Calculated properties

L12 ScAl$_{3}$ by GGA-PBEsol → ρ 3.099 g cm⁻³, average nearest-neighbor distance ⟨d$_{NN}$⟩ 2.879 Å, lattice parameter a 4.071 Å, avg. NN distance at the Sc site (12 neighbors) 2.879 Å [measured: density = 3.032 g/cm³ (X-ray density), a = 4.104 Å (cubic)]